Task: estimate the DFT (r2SCAN) result for Cu4Au4Ga (I4/mmm).
Answer: electrons per atom (filled shells, Cu 3d) 9.8, band centre from the Fermi level (filled shells, Cu 3d) -2.61 eV, electrons per atom (filled shells, Au 5d) 9.7, band centre from the Fermi level (filled shells, Au 5d) -4.98 eV, electrons per atom (filled shells, Ga 4s) 1.4 and band centre from the Fermi level (filled shells, Ga 4s) -7.07 eV

Task: estimate the DFT (r2SCAN) result for Y3ScIn (Cmcm).
Answer: plasma frequency 1.68 eV, rms Fermi velocity 2.05 ×10⁵ m/s, resistivity times mean free path 39.3 ×10⁻¹⁶ Ω m², lowest plasma frequency 1.09 eV, highest plasma frequency 1.93 eV and resistivity times mean free path along best axis 30.6 ×10⁻¹⁶ Ω m²